First-principles data

[r2SCAN+SOC] cubic GaIrRhZn (F-43m), +3% isotropic strain within the (110) plane: average volume per atom = 13.9 Å³/atom
[SevenNet-0 (machine-learned potential)] trigonal CaF₆InNa (P3): wavenumber of the lowest-lying optical phonon at the Brillouin zone centre (negative if imaginary) = 60.40 cm⁻¹
[DFT (PBEsol)] tetragonal AgTi₂ (I4/mmm), -1.5% uniaxial strain parallel to [001] (remark: without LO-TO splitting): highest phonon wavenumber at q = 0 (without LO–TO splitting) = 300 cm⁻¹
[SevenNet-0+D3(BJ) (machine-learned potential)] Lu3ScS4F4 (I4mm): isotropic aggregate VS = 2.571 km/s, elastic Debye temperature θD = 349.8 K
[AM05] orthorhombic Ca₂CuGaRh (Imm2): average DOS within approximately ±0.2 eV of the Fermi level = 0.505 states/eV per atom
[TASK] CdHgSeTe (P3m1) (remark: doubtful: the gap is so narrow that the bands may be crossed or inverted): calculated band gap = 0.13 eV
[DFT (PBEsol)] orthorhombic Co₂MnSn₃ (Cmmm): enthalpy of formation = -0.11 eV atom⁻¹
[GW (G0W0@r2SCAN)] orthorhombic Cu₂HgS₂Se₂Si (Fmm2): calculated band gap = 0.83 eV
[r2SCAN meta-GGA] KRbLaYS4 (P2/m): ε(0) = 12.1
[RS-DDH] Cs3Rb5Te4 (Pm): calculated band gap = 3.28 eV
[r2SCAN meta-GGA] hexagonal LaPdSi (P-6m2), +1.2% uniaxial strain parallel to [1-100]: average volume per atom = 22.6 Å³/atom
[PET-MAD-S 1.6 (machine-learned potential)] monoclinic CHfZr₅ (Cm): average volume per atom = 21.1 Å³/atom
[r2SCAN meta-GGA] trigonal KRhSe₂ (P-3m1): wavenumber of the lowest-lying optical phonon at the Brillouin zone centre (negative if imaginary) = 100.5 cm⁻¹
[r2SCAN meta-GGA] monoclinic CK₄N₄Si (C2/m): average bond length from C to its 2 closest atoms = 1.240 angstrom, average bond length from Si to its 2 closest atoms = 1.598 angstrom
[DFT (PBEsol)] rhombohedral Ag₃CsK₂Sb₂ (R-3m): shear modulus (VRH average) = 12.32 GPa, modulus of elasticity (Hill average) = 31.05 GPa, elastic stiffness constant C11 = 37.06 GPa, elastic stiffness constant C12 = 13.15 GPa, elastic stiffness constant C13 = 14.54 GPa
[PET-OMAD-S (machine-learned potential)] Hf2Zr4B3C (C2): shear modulus (VRH average) = 70.62 GPa, modulus of elasticity (Hill average) = 177.4 GPa, Γ-point frequency of the computational cell's topmost phonon branch = 556.9 cm⁻¹, alloy formation enthalpy from the Immm parent compounds HfZr₂C₂ and HfZr₂B₂ = 5.086 meV atom⁻¹, ν_VRH = 0.256, longitudinal sound velocity vl (polycrystalline) = 5.251 km/s
[DFT (PBEsol)] orthorhombic Cl₄CsKPd (Pmmm), +3% isotropic strain within the (001) plane (remark: without LO-TO splitting): highest phonon wavenumber at q = 0 (without LO–TO splitting) = 330 cm⁻¹
[r2SCAN meta-GGA] tetragonal Al₂InLaSi (I4mm): ρab (phonon-limited, 300 K) = 42.06 μΩ cm, c-axis ρe-ph at 300 K = 36.54 μΩ cm, e-ph coupling constant = 0.755, electron MFP at 300 K = 4.579 nm
[PBEsol+D3(BJ)] trigonal CaClO₆Tl (P312) (remark: doubtful): harmonic mean of the directional hole effective masses = 4.990 m_0
[r2SCAN meta-GGA] triclinic Al₂IrTi₂ (P-1): a = 2.983 angstrom, lattice parameter b = 4.976 angstrom, unit-cell edge length c = 5.615 angstrom, calculated density = 7.434 g/cm3, mean NN distance = 2.631 angstrom, average bond length from Ir to its 8 closest atoms = 2.655 angstrom
[DFT (PBEsol)] monoclinic Hg₄Mg₂SSe₅ (Cm) (remark: doubtful: it relaxed to a cell whose proportions differ from the given one's by over 8%): shear modulus (VRH average) = 14.50 GPa, modulus of elasticity (Hill average) = 39.72 GPa, Γ-point frequency of the computational cell's topmost phonon branch = 329.0 cm⁻¹, alloy formation enthalpy from the Imm2 parent compounds MgHg₂S₃ and MgHg₂Se₃ = -3.409 meV atom⁻¹, ν_VRH = 0.369, longitudinal sound velocity vl (polycrystalline) = 3.285 km/s
[r2SCAN meta-GGA] orthorhombic C₂NbSiW₂ (Amm2): average DOS within approximately ±0.2 eV of the Fermi level = 0.406 states/eV per atom, direction-averaged Drude plasma frequency = 3.336 eV, direction-averaged ρλ = 17.49 10⁻¹⁶ Ω m²
[SevenNet-0 (machine-learned potential)] hexagonal B₂BaRh₃ (P6/mmm) (remark: without LO-TO splitting): highest phonon wavenumber at q = 0 (without LO–TO splitting) = 446 cm⁻¹
[HSE06 hybrid DFT] trigonal AsGa₃PSb (P3m1) (remark: doubtful: it includes the strain energy of another functional's geometry): enthalpy of formation = -0.35 eV atom⁻¹